| formula | space group | theory | result |
|---|---|---|---|
| monoclinic tantalum dioxide fluoride (TaO2F) | Cc, #9 | r²SCAN | number of electrons in occupied 5d states per Ta atom 2.2; centre of gravity of the occupied Ta 5d states with respect to the top of the valence band -3.77 eV; number of electrons in occupied 2p states per O atom 4.8; centre of gravity of the occupied O 2p states with respect to the top of the valence band -2.22 eV; number of electrons in occupied 2p states per F atom 5.6; centre of gravity of the occupied F 2p states with respect to the top of the valence band -4.02 eV |
| SrIn6Sn5 | Immm | r²SCAN | number of electrons in occupied 5s states per In atom 1.4; normalized first moment of the occupied In 5s projected density of states about EF -4.57 eV; number of electrons in occupied 5p states per In atom 1.8; normalized first moment of the occupied In 5p projected density of states about EF -3.43 eV; number of electrons in occupied 5s states per Sn atom 1.6; normalized first moment of the occupied Sn 5s projected density of states about EF -6.60 eV |
| orthorhombic RbLiThO3 | Cmcm, #63 | r²SCAN | number of electrons in occupied 4p states per Rb atom 5.9; centre of gravity of the occupied Rb 4p states with respect to the top of the valence band -9.87 eV; number of electrons in occupied 6d states per Th atom 1.5; centre of gravity of the occupied Th 6d states with respect to the top of the valence band -2.23 eV; number of electrons in occupied 5f states per Th atom 0.7; centre of gravity of the occupied Th 5f states with respect to the top of the valence band -1.07 eV |
| tetragonal Ag6InGa | P4/mmm, #123 | r²SCAN | number of electrons in occupied 4s states per Ga atom 1.5; normalized first moment of the occupied Ga 4s projected density of states about EF -6.37 eV; number of electrons in occupied 4p states per Ga atom 2.6; normalized first moment of the occupied Ga 4p projected density of states about EF -3.31 eV |
| triclinic Ag7IrF12 | P-1, #2 | r²SCAN | number of electrons in occupied 4d states per Ag atom 9.8; normalized first moment of the occupied Ag 4d projected density of states about EF -1.52 eV; number of electrons in occupied 5d states per Ir atom 6.5; normalized first moment of the occupied Ir 5d projected density of states about EF -3.44 eV; number of electrons in occupied 2p states per F atom 5.6; normalized first moment of the occupied F 2p projected density of states about EF -4.29 eV |
| cubic CaCu3Sn4O12 | Im-3, #204 | r²SCAN | number of electrons in occupied 2p states per O atom 5.1; centre of gravity of the occupied O 2p states with respect to the top of the valence band -3.19 eV |
| Ti10GaSb6 | P-31m | r²SCAN | number of electrons in occupied 3d states per Ti atom 3.1; normalized first moment of the occupied Ti 3d projected density of states about EF -1.67 eV; number of electrons in occupied 4s states per Ga atom 1.3; normalized first moment of the occupied Ga 4s projected density of states about EF -6.68 eV; number of electrons in occupied 4p states per Ga atom 2.5; normalized first moment of the occupied Ga 4p projected density of states about EF -2.57 eV |
| monoclinic Al2Sn2Se5 | C2/m, #12 | r2SCAN+rVV10 | number of electrons in occupied 3p states per Al atom 1.6; number of electrons in occupied 5s states per Sn atom 1.9; centre of gravity of the occupied Sn 5s states with respect to the top of the valence band -6.14 eV; number of electrons in occupied 5p states per Sn atom 1.7; number of electrons in occupied 4p states per Se atom 4.6; centre of gravity of the occupied Se 4p states with respect to the top of the valence band -3.70 eV |
| orthorhombic Sr2Pd3Sb3 | Immm, #71 | r2SCAN+rVV10 | number of electrons in occupied 4d states per Pd atom 9.5; normalized first moment of the occupied Pd 4d projected density of states about EF -3.01 eV; number of electrons in occupied 5s states per Sb atom 1.6; normalized first moment of the occupied Sb 5s projected density of states about EF -9.75 eV; number of electrons in occupied 5p states per Sb atom 3.9; normalized first moment of the occupied Sb 5p projected density of states about EF -3.11 eV |
| orthorhombic plumbous oxide (PbO) | Aem2, #39 | r2SCAN+rVV10 | number of electrons in occupied 6s states per Pb atom 1.7; centre of gravity of the occupied Pb 6s states with respect to the top of the valence band -6.01 eV; number of electrons in occupied 6p states per Pb atom 1.2; centre of gravity of the occupied Pb 6p states with respect to the top of the valence band -2.66 eV; number of electrons in occupied 2p states per O atom 4.9; centre of gravity of the occupied O 2p states with respect to the top of the valence band -2.29 eV |
| elpasolite Cs2KCeF6 | - | r2SCAN+U | number of electrons in occupied 5p states per Cs atom 5.9; centre of gravity of the occupied Cs 5p states with respect to the top of the valence band -9.78 eV; number of electrons in occupied 3p states per K atom 6.0; centre of gravity of the occupied K 3p states with respect to the top of the valence band -13.53 eV; number of electrons in occupied 5d states per Ce atom 1.0; centre of gravity of the occupied Ce 5d states with respect to the top of the valence band -6.03 eV |
| monoclinic InSbSe | Pm, #6 | r2SCAN+rVV10 | number of electrons in occupied 5s states per In atom 1.1; centre of gravity of the occupied In 5s states with respect to the top of the valence band -5.66 eV; number of electrons in occupied 5p states per In atom 1.6; number of electrons in occupied 5s states per Sb atom 1.7; centre of gravity of the occupied Sb 5s states with respect to the top of the valence band -8.53 eV; number of electrons in occupied 5p states per Sb atom 3.2 |
| struvite-type RbMgAsO4·6H2O | - | r2SCAN+rVV10 | number of electrons in occupied 4p states per Rb atom 6.0; centre of gravity of the occupied Rb 4p states with respect to the top of the valence band -8.34 eV; number of electrons in occupied 1s states per H atom 0.4; centre of gravity of the occupied H 1s states with respect to the top of the valence band -6.28 eV; number of electrons in occupied 4s states per As atom 0.5; centre of gravity of the occupied As 4s states with respect to the top of the valence band -7.65 eV |
| triclinic C19H16O3 | P-1, #2 | r2SCAN+rVV10 | number of electrons in occupied 2p states per C atom 2.8; centre of gravity of the occupied C 2p states with respect to the top of the valence band -4.76 eV; number of electrons in occupied 1s states per H atom 0.7; centre of gravity of the occupied H 1s states with respect to the top of the valence band -5.37 eV; number of electrons in occupied 2p states per O atom 4.5; centre of gravity of the occupied O 2p states with respect to the top of the valence band -3.75 eV |
| trigonal BaPa2O6 | P-3m1, #164 | r²SCAN | number of electrons in occupied 2p states per O atom 4.7; centre of gravity of the occupied O 2p states with respect to the top of the valence band -1.70 eV |
| rhombohedral K3Sc3PaS8 | R-3m, #166 | r2SCAN+rVV10 | number of electrons in occupied 3p states per K atom 6.0; centre of gravity of the occupied K 3p states with respect to the top of the valence band -15.03 eV; number of electrons in occupied 3d states per Sc atom 1.6; number of electrons in occupied 6d states per Pa atom 2.5; number of electrons in occupied 5f states per Pa atom 1.8; centre of gravity of the occupied Pa 5f states with respect to the top of the valence band -1.46 eV |
| NbFeNi2 | I4/mmm | r²SCAN | number of electrons in occupied 4d states per Nb atom 4.5; normalized first moment of the occupied Nb 4d projected density of states about EF -3.18 eV; number of electrons in occupied 3d states per Fe atom 6.7; normalized first moment of the occupied Fe 3d projected density of states about EF -2.87 eV; number of electrons in occupied 3d states per Ni atom 8.8; normalized first moment of the occupied Ni 3d projected density of states about EF -2.40 eV |
| DL-alanine (C3H7NO2) | - | r2SCAN+rVV10 | number of electrons in occupied 2p states per N atom 4.0; centre of gravity of the occupied N 2p states with respect to the top of the valence band -6.73 eV |
| CsTe2O6 | Fd-3m | r²SCAN | number of electrons in occupied 2p states per O atom 4.9; normalized first moment of the occupied O 2p projected density of states about EF -4.71 eV |
| orthorhombic La(CN2)F | Cmcm, #63 | r²SCAN | number of electrons in occupied 2p states per N atom 3.8; centre of gravity of the occupied N 2p states with respect to the top of the valence band -3.28 eV; number of electrons in occupied 2p states per F atom 5.6; centre of gravity of the occupied F 2p states with respect to the top of the valence band -3.79 eV |
| rhombohedral Ni3RhSe6 | R3, #146 | r²SCAN | number of electrons in occupied 3d states per Ni atom 8.6; normalized first moment of the occupied Ni 3d projected density of states about EF -2.47 eV; number of electrons in occupied 4d states per Rh atom 8.0; normalized first moment of the occupied Rh 4d projected density of states about EF -2.86 eV; number of electrons in occupied 4p states per Se atom 4.4; normalized first moment of the occupied Se 4p projected density of states about EF -3.75 eV |
| triclinic Sc13Ni2 | P-1, #2 | r²SCAN | number of electrons in occupied 3d states per Sc atom 1.9; normalized first moment of the occupied Sc 3d projected density of states about EF -1.05 eV; number of electrons in occupied 3d states per Ni atom 8.8; normalized first moment of the occupied Ni 3d projected density of states about EF -2.25 eV |
| tetragonal LaZn2Ga2 | I4/mmm, #139 | r²SCAN | number of electrons in occupied 4s states per Ga atom 1.3; normalized first moment of the occupied Ga 4s projected density of states about EF -6.28 eV; number of electrons in occupied 4p states per Ga atom 2.5; normalized first moment of the occupied Ga 4p projected density of states about EF -2.94 eV |
| Fe2Ga | Pnma | r²SCAN | number of electrons in occupied 3d states per Fe atom 6.8; normalized first moment of the occupied Fe 3d projected density of states about EF -2.77 eV; number of electrons in occupied 4s states per Ga atom 1.2; normalized first moment of the occupied Ga 4s projected density of states about EF -7.59 eV; number of electrons in occupied 4p states per Ga atom 2.7; normalized first moment of the occupied Ga 4p projected density of states about EF -4.08 eV |